DFT results

With GW (G0W0@PBEsol), we obtain for SnSi2Ge3 (Imm2) a calculated lowest direct bandgap of 0.971 eV.